First-principles data

Formula  Space group  System  Functional  Formation enthalpy [eV/atom]  measured
BiCu(CO3)2  P-1  -  r2SCAN+rVV10  -1.26  -
Y3N  P63/mmc  -  r²SCAN  -0.91  -
BaCuGaP2  P21/c  -  r²SCAN  -0.75  -
Ag2ZnSb  P2/m  -  r2SCAN+rVV10  0.00  -
Mg2InO4  Cm  -  r²SCAN  -2.27  -
MnZrSe3  R-3  -  r2SCAN+rVV10  -1.26  -
SrCuMn2O5  P2_12_12_1  -  r2SCAN+U  -2.00  -
Sr2ScOsO6  Fm-3m  -  r²SCAN  -2.78  -
CrRu3Si3  Pnma  -  r²SCAN  -0.55  -
Ca2TaO4  Pnnm  treated as non-magnetic  r²SCAN  -3.12  -
TiO2  P-31m  treated as non-magnetic  r2SCAN+U  -3.21  TiO2 (phase not stated): formation enthalpy = -944 kJ/mol (298 K)
Ca2CoO4  Fddd  -  PBE0  -2.17  -